DFT results

Q: What does DFT-r2SCAN give for chalcopyrite CaGeN₂?
A: The conduction-band density of states effective mass is 0.32 m0, the electron effective mass in the lightest direction is 0.29 m0, the electron effective mass in the heaviest direction is 0.35 m0, the vertical energy gap from the conduction band edge to the next band up is 1.25 eV, the valence-band DOS effective mass is 1.18 m0 and the m_h* along the lightest direction is 0.49 m0.

Task: estimate the r2SCAN+D4 result for GaSCl (Pnnm).
Answer: conduction-band density of states effective mass 0.43 m0, smallest vertical gap to the next band up among states near the conduction band edge 0.27 eV, electron effective mass in the lightest direction 0.26 m0, electron effective mass in the heaviest direction 0.64 m0, vertical energy gap from the conduction band edge to the next band up 0.48 eV and valence-band DOS effective mass 4.53 m0

Q: What does r2SCAN+rVV10 give for KGe₂I₅ (I4/mcm)?
A: The conduction-band density of states effective mass is 0.76 m0, the electron effective mass in the lightest direction is 0.18 m0, the electron effective mass in the heaviest direction is 48.54 m0, the vertical energy gap from the conduction band edge to the next band up is 1.13 eV, the valence-band DOS effective mass is 4.01 m0 and the m_h* along the lightest direction is 1.53 m0.

Q: What does r2SCAN+D4 give for WO3 (I4mm)?
A: The conduction-band density of states effective mass is 1.45 m0, the smallest vertical gap to the next band up among states near the conduction band edge is 3.72 eV, the electron effective mass in the lightest direction is 0.22 m0, the vertical energy gap from the conduction band edge to the next band up is 4.05 eV, the valence-band DOS effective mass is 4.48 m0 and the minimum energy spacing between the highest and second-highest valence bands near the band edge is 1.11 eV.
In the lab, WO3 (P21/c) shows an electron mass of 0.9 m_e (298 K, approximate value).